Simulation summary

formula	symmetry	functional	formation energy from the elements [eV per atom]
Na6SrCaBi2O10	C2	r²SCAN+rVV10	-1.91
Cu2Ta2Re2O11Te2	I4/mmm, tetragonal	r2SCAN meta-GGA	-1.73
W2Sb	I4/mmm	r2SCAN meta-GGA	0.21
Ca3MgSnTe5	P3m1	r²SCAN+rVV10	-1.34